[ωB97M-V//ωB97X-D3(BJ)] gas-phase dissociative electron attachment e⁻ + Sb(NMe2)3 → Sb(NMe2)2⁻ + NMe2 (remark: not checked against measurements): 0 K thermochemical limit for the reaction = 1.20 eV
[CCSD(T)//ωB97X-D3(BJ)] the gas-phase dissociative electron attachment e⁻ + Co(MeCp) → Co + MeCp⁻ (remark: not checked against measurements): 0 K thermochemical limit for the reaction = 1.67 eV
[CCSD(T)//ωB97X-D3(BJ)] gas-phase electron–OCH3 collision process yielding the HCHO⁺ fragment ion, a neutral H atom and 2 free electrons, parent molecule: methoxy radical (remark: not checked against measurements): 0 K thermochemical limit for the reaction = 11.70 eV
[B2GP-PLYP-D3(BJ)//ωB97X-D3(BJ)] F-loss channel forming GeF(NH2)2⁻ in DEA to gaseous GeF2(NH2)2 (remark: not checked against measurements): 0 K thermochemical limit for the reaction = 3.46 eV